DFT results

crystal	symmetry	case	theory	result
V7Co	I4/mmm	(100) surface, 4.1 Å film	r²SCAN	surface energy 2.79 J/m²
monoclinic Co₇Fe₂Zr₂Hf	C2	-	GGA-PBEsol	magnetic moment 0.68 μB per atom
Th3P4-type zirconium(IV) nitride	-	ruthenium-on-zirconium substitution (RuZr), 1/12 substitution	r²SCAN	lattice constant a 6.774 Å; mean distance from the doped site to its 8 nearest neighbours 2.323 Å; change in volume per atom -0.159 %
tetragonal Ru₂MnTa₃	P4/mmm	-	r²SCAN	lattice constant a 3.058 Å; lattice constant c 9.755 Å; density 14.56 g/cm³; mean distance to the nearest neighbour 2.681 Å; shortest distance between two atoms 2.643 Å